DFT results

Compound & Symmetry & Functional & Result \\
\hline
AlICl6 & P21 & r2SCAN+rVV10 & principal component of the electric field gradient at the aluminum site -1.84 ×10²¹ V/m²; ηQ(Al) 0.73; size of the Al NMR quadrupolar coupling CQ 6.52 MHz; highest nuclear quadrupole resonance frequency of aluminum 1.80 MHz; principal component of the electric field gradient at the iodine site -177 ×10²¹ V/m²; ηQ(I) 0.11 \\
intermetallic CaIr₂ & P6₃/mmc & r²SCAN & principal component of the electric field gradient at the calcium site 0.10 ×10²¹ V/m²; ηQ(Ca) 0.00; size of the Ca NMR quadrupolar coupling CQ 0.102 MHz; highest nuclear quadrupole resonance frequency of calcium 0.022 MHz \\
MoO3-II & P21/m & r2SCAN+rVV10 & principal component of the electric field gradient at the molybdenum site 5.81 ×10²¹ V/m²; ηQ(Mo) 0.42; size of the Mo NMR quadrupolar coupling CQ 3.09 MHz; highest nuclear quadrupole resonance frequency of molybdenum 0.899 MHz \\
yttrium gallium selenide Y₄GaSe₃ & Cmmm & r²SCAN & principal component of the electric field gradient at the gallium site 3.38 ×10²¹ V/m²; ηQ(Ga) 0.11; size of the Ga NMR quadrupolar coupling CQ 14.0 MHz; highest nuclear quadrupole resonance frequency of gallium 7.01 MHz \\
intermetallic Sr₂Pd₃Sn₅ & Ibam & r²SCAN & principal component of the electric field gradient at the strontium site 1.67 ×10²¹ V/m²; ηQ(Sr) 0.83; size of the Sr NMR quadrupolar coupling CQ 12.3 MHz; highest nuclear quadrupole resonance frequency of strontium 1.93 MHz \\
Ag3AsS4 & P-43n & r²SCAN & principal component of the electric field gradient at the silver site 13.7 ×10²¹ V/m²; ηQ(Ag) 0.00; principal component of the electric field gradient at the arsenic site 0.00 ×10²¹ V/m²; principal component of the electric field gradient at the sulfur site 19.7 ×10²¹ V/m²; ηQ(S) 0.00; size of the S NMR quadrupolar coupling CQ 33.1 MHz \\
RbNaFe2Cl6 & C2/c & r2SCAN+U+rVV10 & principal component of the electric field gradient at the rubidium site 1.57 ×10²¹ V/m²; ηQ(Rb) 0.35; size of the Rb NMR quadrupolar coupling CQ 5.07 MHz; highest nuclear quadrupole resonance frequency of rubidium 2.59 MHz; principal component of the electric field gradient at the sodium site 0.20 ×10²¹ V/m²; ηQ(Na) 0.76 \\
ThGeO4 & I41/a & r²SCAN & principal component of the electric field gradient at the thorium site -12.5 ×10²¹ V/m²; ηQ(Th) 0.00; size of the Th NMR quadrupolar coupling CQ 942 MHz; highest nuclear quadrupole resonance frequency of thorium 282 MHz; principal component of the electric field gradient at the germanium site 5.09 ×10²¹ V/m²; ηQ(Ge) 0.00 \\